Crystal & Space group & Case & Method & Remark & Result & measured \\
\hline
monoclinic Gd$_{7}$InMo$_{12}$O$_{48}$ (gadolinium indium molybdenum oxide) & Cm & - & hybrid DFT (HSE06) & - & theoretical SOC-corrected band gap 5.02 eV & - \\
Hf5Pb3B & P63/mcm & (10-10) surface & DFT (r2SCAN) & on (10−10), next to Hf & r2SCAN activation energy for dissociation of adsorbed H$_{2}$O 0.45 eV; r2SCAN TS energy for H$_{2}$O dissociation relative to the gas-phase molecule and clean surface -0.509 eV & - \\
Tl3NbSe4 & I-43m & - & r2SCAN+rVV10 & - & hydrogenic donor binding energy 72.2 meV; effective Bohr radius of a hydrogenic donor 5.9 angstrom; static dielectric constant for point-charge screening 18.6 & - \\
orthorhombic intermetallic Y$_{2}$Rh$_{3}$Sn$_{5}$ & Cmc2$_{1}$ & - & DFT (PBEsol) & - & ΔE$_{f}$ -0.76 eV per atom & - \\
Ca2Sb2O7 & Fd-3m & (110) surface & r2SCAN+rVV10 & - & workfunction 5.63 eV & - \\
tetragonal intermetallic KAu$_{2}$Bi$_{4}$ & P4$_{2}$/mnm & - & r2SCAN+rVV10 & - & crystallographic density D$_{x}$ 10.37 g cm⁻³; decomposition energy (negative if stable) 49 meV per atom; atomization energy per atom 2.80 eV per atom; density of states at the Fermi energy 0.27 per eV per atom & - \\
monoclinic AgHg$_{2}$F$_{3}$ (silver mercury fluoride) & C2/m & - & r2SCAN+D4 & - & crystallographic density D$_{x}$ 9.34 g cm⁻³; decomposition energy (negative if stable) 49 meV per atom & - \\
Cu$_2$HgS$_3$SeSn(1 1 0) & #8 & - & DFT (r2SCAN) & - & surface energy γ 0.40 J/m2 & - \\
aragonite (CaCO$_{3}$) & - & - & derived from HSE06, and from the study of self-trapping (r2SCAN+rVV10, with the carrier's self-interaction removed), with any spin-orbit correction & - & theoretical separation of the self-trapped hole level from the CBM (any SOC correction included in the gap) 4.21 eV & - \\
monoclinic Ca$_{2}$RhSi$_{2}$ (calcium rhodium silicide) & C2/m & - & DFT (r2SCAN) & - & shear modulus of elasticity 46 GPa; Young's modulus 112 GPa & - \\
hexagonal Ba$_{5}$As$_{3}$ (barium arsenide) & P6$_{3}$/mcm & - & DFT (r2SCAN) & the magnetic order is undecided & maximum local magnetic moment 0.06 μB; spontaneous magnetization 0.04 T & - \\
monoclinic CoTeO$_{4}$ & P2$_{1}$/c & face: (1 0 0) & a learned potential, on slabs that it relaxed and DFT didn't & - & area-weighted surface energy of the Wulff shape (MLIP-relaxed slabs, no DFT relaxation) 1.38 J/m2; area fraction of the dominant facet family in the Wulff shape (MLIP-relaxed slabs, no DFT relaxation) 16 %; equilibrium morphology flatness from MLFF-optimised slabs without DFT re-optimisation 1.003; elongation of the Wulff polyhedron based on surface slabs relaxed by a machine-learned force field instead of DFT 1.23; Wulff shape sphericity (MLIP-relaxed slabs, no DFT relaxation) 0.96; Wulff area fraction of {100} from slabs relaxed with a machine-learned potential and not with DFT 0.00 % & - \\
orthorhombic intermetallic La$_{2}$Ni & Pnma & - & DFT (PBEsol) & - & mean atomic volume 25.3 Å³/atom & - \\
trigonal Sr$_{9}$Sn$_{3}$O$_{2}$ (strontium tin oxide) & P$\bar{3}$m1 & - & DFT (r2SCAN) & - & crystallographic density D$_{x}$ 4.57 g cm⁻³; decomposition energy (negative if stable) 49 meV per atom; atomization energy per atom 3.58 eV per atom & - \\
hexagonal intermetallic ScNiSn & P$\bar{6}$2c & - & DFT (r2SCAN) & - & magnetization M 0.00 μB per atom & - \\
cubic Cs$_{2}$NaAsBr$_{6}$ & Fm$\bar{3}$m & - & r2SCAN+rVV10 & - & magnetization M 0.00 μB per atom & - \\
trigonal Ge$_{3}$Te$_{2}$S & P3m1 & - & the study of doping limits (r2SCAN+rVV10, against HSE06's band edges) & - & n-type doping limit below the conduction band minimum 0.78 eV & - \\
orthorhombic intermetallic Ti$_{5}$VRh$_{6}$ & Immm & (112) surface plane & DFT-LDA & - & surface energy γ 2.68 J/m2 & - \\
orthorhombic HfFeSi (hafnium iron silicide) & Pnma & (101) surface plane & learned potential, on a structure that it relaxed and DFT didn't & - & adsorption energy of CO predicted by a machine-learned interatomic potential on its own optimized structure, with no DFT optimization -2.44 eV & - \\
chalcopyrite AgAlTe$_{2}$ & - & - & r2SCAN+rVV10, without spin-orbit coupling, over all directions & - & electron effective mass m* 0.15 m₀ & - \\
HgSb2O6 & P-31m & neutral O vacancy & DFT (r2SCAN) & - & change in net spin moment caused by a single vacancy 0.00 μB & - \\
tetragonal intermetallic YTaPt$_{6}$ & P4/mmm & - & DFT (r2SCAN) & - & magnetization M 0.00 μB per atom & - \\
tetragonal Ag$_{3}$SbO$_{4}$ & P4$_{1}$22 & (110) surface plane & DFT (r2SCAN) & - & surface energy γ 0.69 J/m2 & - \\
In3Te2Se2 & R-3m & - & DFT (PBEsol) & - & crystallographic density D$_{x}$ 6.56 g cm⁻³; decomposition energy (negative if stable) 27 meV per atom; density of states at the Fermi energy 0.18 per eV per atom & - \\
monoclinic WGa$_{15}$Si$_{8}$Te$_{8}$ & C2 & - & r2SCAN+rVV10 & - & mean atomic volume 25.5 Å³/atom & - \\
Hf3SnO8 & P1 & (-111) surface & DFT (r2SCAN) & - & surface energy γ 1.35 J/m2 & - \\
orthorhombic intermetallic Lu$_{2}$Ni$_{2}$Al & Immm & - & DFT (PBEsol) & - & crystallographic density D$_{x}$ 9.58 g cm⁻³; density of states at the Fermi energy 0.58 per eV per atom & - \\
monoclinic Pb$_{2}$CdTeO$_{6}$ & C2/c & - & hybrid DFT (HSE06) & - & theoretical minimum direct energy gap 3.82 eV; theoretical SOC-corrected band gap 3.25 eV; crystallographic density D$_{x}$ 8.80 g cm⁻³; decomposition energy (negative if stable) 20 meV per atom & Pb2CdTeO6 (monoclinic): density 8.932 g/cm³ (calculated from X-ray cell) \\
tetragonal CdIn$_{2}$SiAs$_{4}$ & I$\bar{4}$2m & - & r2SCAN+rVV10 & - & theoretical bandgap 0.66 eV & - \\
tetragonal BaCN$_{2}$ & - & - & hybrid DFT (HSE06) & - & theoretical bandgap 3.83 eV & - \\
orthorhombic Ca$_{3}$SnTe$_{4}$ (calcium tin telluride) & Cmmm & (201) surface plane & r2SCAN+rVV10 & - & surface energy γ 0.42 J/m2 & - \\
monoclinic Ba$_{8}$ZrW$_{16}$O$_{51}$(TeO$_{3}$)$_{7}$ & Cm & - & hybrid DFT (HSE06) & - & theoretical bandgap 4.13 eV & - \\